Simulation summary

At the HSE06 (relaxed in HSE06) level, chlorine incorporated in place of oxygen in the amorphous Ga₂O₃ network (at an O site originally bonded to Ga at 1.86 Å, Ga at 1.94 Å, Ga at 2.05 Å, Ga at 2.08 Å) (remark: a learned potential made the glass; not checked against measurements; one site in one model; includes a lasting rearrangement of the glass; a lower form of another sort isn't counted) shows a reaction energy of filling the O vacancy (negative if favourable) (from ½Cl2, charge 0 when empty and +1 when filled, Fermi level at the conduction band minimum) of -0.44 eV and a reaction energy of filling the O vacancy (negative if favourable) (from ½Cl2, charge +2 when empty and +1 when filled, Fermi level at the conduction band minimum) of -1.70 eV.
According to ωB97M-V without VV10//ωB97X-D3(BJ), gaseous SiF2(SMe) (name: difluoro(methanethiolato)silicon) (remark: not checked against measurements) has a mean static electronic polarizability of 9.33 Å³.